DFT results

Compound & Case & Method & Remark & Result \\
\hline
oxygen interstitial (O_i) in a-InGaZnO4 quenched at a rate of 3 K/ps & at a site where it rests at charge 0 as a peroxide ion, with O bonded to Zn at 2.08 Å, Ga at 2.20 Å, Zn at 2.21 Å, and O bonded to Ga at 1.93 Å, In at 2.20 Å & HISS & a learned potential made the glass; not checked against measurements, and a related check on crystals missed; a single hole may be bound too weakly; one site in one model & effective U of the defect 0.05 eV \\
SiO2 (amorphous, ordinary density, from bond switching) & reaction Si-O + HF → Si-F + H-O of one molecule with one Si-O bond, attack on the Si of an SiO4 unit at one 1.64 Å bond chosen for a low saddle point, leaving O shared by 2 Si with a bridging angle of 129° & PBE0-D3(BJ) on r2SCAN+rVV10 geometries & the same calculation in r2SCAN+rVV10 missed its lab check on reaction energies; the glass is a bond-switching model & reaction energy relative to the gas-phase molecule and the pristine glass (negative = exothermic) -0.23 eV \\